Compound & Symmetry & Method & Result \\
\hline
CoNiZnAl & F-43m & r²SCAN + spin-orbit coupling & orbital moments (spins along c, Co) 0.039 μB; orbital moments (spins along c, Ni) 0.004 μB; orbital moments (spins along a, Co) 0.044 μB; orbital moments (spins along a, Ni) -0.002 μB \\
C₈H₂O₄Cl₄ & P2₁/c, #14 & r²SCAN+rVV10 & bulk modulus 13 GPa \\
NH₅FeP₃O₁₀ & C2/c, #15 & r²SCAN+U & electrons per atom (filled shells, P 3p) 1.1; band centre from the valence band top (filled shells, P 3p) -5.52 eV; electrons per atom (filled shells, O 2p) 5.1; band centre from the valence band top (filled shells, O 2p) -2.99 eV \\
Fr₂GdAgCl₆ & Fm3̄m, #225 & r²SCAN+rVV10 & energy above hull 0.0 meV/atom; density 4.98 g/cm³; formation energy with spin-orbit coupling -2.192 eV/atom \\
RbYO₂ & R3̄m, #166 & r2SCAN & elastic constant (C11) 195 GPa; elastic constant (C12) 55.1 GPa; elastic constant (C13) 35.6 GPa; elastic constant (C33) 156 GPa; elastic constant (C44) 34.1 GPa; elastic constant (C14) 5.8 GPa \\
YMg₃Ga₂ & Immm, #71 & r2SCAN & volume 22 Å³ per atom \\
Cr2CoIr & Pmm2 & r2SCAN & resistivity times mean free path along worst axis 15.1 ×10⁻¹⁶ Ω m² \\
Co₂Pt₇ & Fmmm, #69 & r2SCAN & states at the Fermi level 0.80 per eV per atom \\
LaYPtCu & Amm2, #38 & r2SCAN & permittivity at 633 nm (ε1) -2.9; permittivity at 633 nm (ε2) 10 \\
TiTa₂Fe₃ & P4/mmm, #123 & r2SCAN & magnetisation 0.28 T; spin polarisation at Fermi level 61 % \\
La₂Zn₅Si₃ & P4mm, #99 & r2SCAN & states at the Fermi level 0.19 per eV per atom \\
Fr₃Rb(TeO₃)₂ & P3̄m1, #164 & r²SCAN+rVV10 shifted to the HSE06 gap & onset of direct absorption at 1 per μm 4.69 eV; theoretical onset above band gap 0.14 eV; onset of direct absorption at 10 per μm 4.78 eV; direct absorption at 589 nm 0.00 per μm; efficiency of an ideal solar cell 0.5 μm thick by direct absorption 0.0 % \\